Simulation summary

TaNbMoAl9 (Fmm2), neutral H interstitial, 36-atom cell
functional: r2SCAN
largest displacement of a host atom: 0.161 Å

ordered In₀.₇₅Al₀.₂₅N (Pmn2₁), V_N⁰ defect (site 2 of 4), simulation box of 32 atoms
functional: r2SCAN
largest displacement of a host atom: 0.156 Å

Zr3HfO8 (Pmm2), neutral O vacancy (site 2 of 6), 24-atom cell
functional: PBEsol
largest displacement of a host atom: 0.089 Å

CaSb₂O₄ (C2/m), Hᵢ⁰ defect, simulation box of 28 atoms
functional: r2SCAN+D3(BJ)
largest displacement of a host atom: 0.487 Å

RbZn4P3 (R-3m), neutral O interstitial, 32-atom cell
functional: r2SCAN
largest displacement of a host atom: 0.478 Å

BiInNi2O6 (R3), neutral O vacancy (next to 2 Ni), 40-atom cell
functional: r2SCAN
largest displacement of a host atom: 0.264 Å

ordered Nb₂In₀.₅Ga₀.₅C (P-6m2), Nbᵢ⁰ defect, simulation box of 32 atoms
functional: r2SCAN
largest displacement of a host atom: 1.811 Å

Hg₆SeTe₅ (Pm), Hᵢ⁰ defect, simulation box of 24 atoms
functional: PBEsol
largest displacement of a host atom: 0.842 Å

La₄Ga₃Sn (Pmm2), V_Sn⁰ defect, simulation box of 32 atoms
functional: r2SCAN
largest displacement of a host atom: 0.094 Å

CsK₂CdF₅ (Immm), V_F⁰ defect (next to 2 Cd), simulation box of 36 atoms
functional: r2SCAN
largest displacement of a host atom: 0.216 Å

PtPd₅Ag₄ (P4/mmm), Oᵢ⁰ defect, simulation box of 40 atoms
functional: r2SCAN
largest displacement of a host atom: 0.218 Å

InGa₆P₂As₅ (Imm2), Cuᵢ⁰ defect, simulation box of 28 atoms
functional: r2SCAN
largest displacement of a host atom: 0.112 Å

Ga5AlN6 (Pmm2), neutral O interstitial, 48-atom cell
functional: HSE06
largest displacement of a host atom: 0.600 Å

AuSn₂Sb (R3m), Snᵢ⁰ defect, simulation box of 28 atoms
functional: PBEsol
remark: doubtful: the cell, or its vacuum, may be too small for this result
largest displacement of a host atom: 1.989 Å

MgCu₅ (R32), Hᵢ⁰ defect, simulation box of 24 atoms
functional: r2SCAN
largest displacement of a host atom: 0.108 Å

ScFe2CP (Cmcm), neutral Fe vacancy, 30-atom cell
functional: r2SCAN
largest displacement of a host atom: 0.075 Å

MgMnVP2O8F2 (P-1), neutral O vacancy (site 3 of 4), 30-atom cell
functional: r2SCAN
largest displacement of a host atom: 0.164 Å

Ba₂Ir₂BGe₂ (C2/m), B_Ir⁰ defect, simulation box of 28 atoms
functional: r2SCAN
largest displacement of a host atom: 0.695 Å

strontium hexafluorogermanate (R-3), V_F⁰ defect, simulation box of 32 atoms
functional: r2SCAN
largest displacement of a host atom: 0.683 Å

Ti₃N (P6₃22), Tiᵢ⁰ defect, simulation box of 24 atoms
functional: r2SCAN
largest displacement of a host atom: 0.348 Å

indium(III) arsenate (I4₁/amd), V_O⁰ defect, simulation box of 36 atoms
functional: r2SCAN
largest displacement of a host atom: 0.346 Å

Mg₇Au (Fm-3m), Oᵢ⁰ defect, simulation box of 64 atoms
functional: r2SCAN
largest displacement of a host atom: 0.057 Å

Y₃PtGa₃ (P-1), Hᵢ⁰ defect, simulation box of 28 atoms
functional: r2SCAN
largest displacement of a host atom: 0.133 Å

RhAgP₂O₈ (P-1), Pᵢ⁰ defect, simulation box of 36 atoms
functional: r2SCAN
largest displacement of a host atom: 1.024 Å